Computed values

Formula & Symmetry & System & measured & Theory & Result \\
\hline
NbWMo3 & I4mm & (100) surface, 6.3 Å film & - & DFT-r2SCAN & average nearest-neighbor distance ⟨d$_{NN}$⟩ 2.546 Å; distance between the top and bottom atomic planes of the slab 4.760 Å; shortest interatomic distance d$_{min}$ 2.477 Å \\
I$_2$Sn & No. 12 & - & band gap = 2.4 eV & HSE03 & calculated bandgap energy 2.01 eV \\